We ran r2SCAN meta-GGA on Ba$_{3}$ZnRu$_{2}$O$_{9}$ (#164) (evaluated at temperature T = 300 K) and found that its κ$_{L}$ is 4.3 W/m·K, its lattice thermal conductivity κ$_{pure}$ of isotopically pure material is 4.3 W/m·K, its lattice thermal conductivity at a grain size of 100 nm is 3.3 W/m·K, its phonon thermal diffusivity D$_{ph}$ is 1.6 mm²/s, its heat capacity at constant volume (C$_{v}$) is 2.61 MJ/(m³ K) and its heat-capacity-weighted anharmonic linewidth-to-frequency ratio in percent is 2.0.
We ran r2SCAN meta-GGA on Nd$_{2}$O$_{2}$S (#164) (evaluated at temperature T = 300 K) and found that its lattice thermal conductivity along the a axis is 16 W/m·K, its b-direction phonon thermal conductivity k$_{ph}$ is 16 W/m·K and its lattice thermal conductivity along [001] is 11 W/m·K.
When Ca2V2O7 (C2/m) (at 300 K) is calculated with r2SCAN meta-GGA, the κ$_{L}$ is 3.8 W/m·K, the lattice thermal conductivity κ$_{pure}$ of isotopically pure material is 3.8 W/m·K, the lattice thermal conductivity at a grain size of 100 nm is 3.0 W/m·K, the phonon thermal diffusivity D$_{ph}$ is 1.8 mm²/s, the heat capacity at constant volume (C$_{v}$) is 2.10 MJ/(m³ K) and the heat-capacity-weighted anharmonic linewidth-to-frequency ratio in percent is 3.5.
When Ca$_{4}$BiPO (#107) (evaluated at temperature T = 300 K) is calculated with r2SCAN meta-GGA, the κ$_{L}$ is 2.5 W/m·K, the lattice thermal conductivity κ$_{pure}$ of isotopically pure material is 2.5 W/m·K, the lattice thermal conductivity at a grain size of 100 nm is 1.7 W/m·K, the phonon thermal diffusivity D$_{ph}$ is 1.6 mm²/s, the heat capacity at constant volume (C$_{v}$) is 1.56 MJ/(m³ K) and the heat-capacity-weighted anharmonic linewidth-to-frequency ratio in percent is 4.5.
We ran r²SCAN+U on Ti$_{2}$V$_{4}$O$_{9}$ (#165) (evaluated at temperature T = 600 K) and found that its κ$_{L}$ is 6.9 W/m·K, its lattice thermal conductivity κ$_{pure}$ of isotopically pure material is 7.0 W/m·K, its lattice thermal conductivity at a grain size of 100 nm is 5.1 W/m·K, its phonon thermal diffusivity D$_{ph}$ is 1.9 mm²/s, its heat capacity at constant volume (C$_{v}$) is 3.72 MJ/(m³ K) and its heat-capacity-weighted anharmonic linewidth-to-frequency ratio in percent is 2.4.
We ran r²SCAN+rVV10 on Cr$_{2}$S$_{2}$IBr (#25) (evaluated at temperature T = 300 K) and found that its κ$_{L}$ is 7.8 W/m·K, its lattice thermal conductivity κ$_{pure}$ of isotopically pure material is 7.9 W/m·K, its lattice thermal conductivity at a grain size of 100 nm is 5.1 W/m·K, its phonon thermal diffusivity D$_{ph}$ is 4.9 mm²/s, its heat capacity at constant volume (C$_{v}$) is 1.58 MJ/(m³ K) and its heat-capacity-weighted anharmonic linewidth-to-frequency ratio in percent is 0.92.
When Al$_{3}$AsTe$_{3}$ (#8) (evaluated at temperature T = 300 K) is calculated with r²SCAN+rVV10, the lattice thermal conductivity along the a axis is 5.5 W/m·K, the b-direction phonon thermal conductivity k$_{ph}$ is 12 W/m·K and the lattice thermal conductivity along [001] is 5.9 W/m·K.
When kesterite-type Cu$_{2}$ZnSiSe$_{4}$ (evaluated at temperature T = 300 K) is calculated with r2SCAN meta-GGA, the lattice thermal conductivity along the a axis is 4.8 W/m·K, the b-direction phonon thermal conductivity k$_{ph}$ is 4.8 W/m·K and the lattice thermal conductivity along [001] is 4.8 W/m·K.